Q: What does r²SCAN give for Sc₄Pt₂Zn₅ (P2/m, no. 10)?
A: The field gradient Vzz (Pt) is 32.1 ×10²¹ V/m² and the field gradient's asymmetry (Pt) is 0.28.

Task: estimate the r²SCAN result for Pd₃Pt₂In₄ (C2/m, no. 12).
Answer: field gradient Vzz (Pt) 12.1 ×10²¹ V/m² and field gradient's asymmetry (Pt) 0.10

Task: estimate the r²SCAN result for SrPt₂Sn₂ (C2/m, no. 12).
Answer: field gradient Vzz (Pt) -19.4 ×10²¹ V/m² and field gradient's asymmetry (Pt) 0.55

Q: What does r²SCAN give for Sr₂Ir₂InSi (P4mm, no. 99)?
A: The field gradient Vzz (Ir) is 10.6 ×10²¹ V/m², the field gradient's asymmetry (Ir) is 0.89, the quadrupole coupling size (Ir) is 210 MHz and the highest NQR line (Ir) is 118 MHz.

Q: What does r2SCAN+rVV10 give for Tl₂HgAuCl₆ (C2/m, no. 12)?
A: The field gradient Vzz (Hg) is -51.1 ×10²¹ V/m², the field gradient's asymmetry (Hg) is 0.22, the quadrupole coupling size (Hg) is 478 MHz and the highest NQR line (Hg) is 241 MHz.

Task: estimate the r²SCAN result for MnPtZn (Imm2, no. 44).
Answer: field gradient Vzz (Pt) 11.2 ×10²¹ V/m² and field gradient's asymmetry (Pt) 0.13

Task: estimate the r²SCAN result for Mg₃AuAl₃Si₂ (P6̄2m, no. 189).
Answer: field gradient Vzz (Au) -2.32 ×10²¹ V/m² and field gradient's asymmetry (Au) 0.00

Q: What does r²SCAN give for TiMoAuAl (Pmmm, no. 47)?
A: The field gradient Vzz (Au) is 27.9 ×10²¹ V/m², the field gradient's asymmetry (Au) is 0.85, the quadrupole coupling size (Au) is 369 MHz and the highest NQR line (Au) is 205 MHz.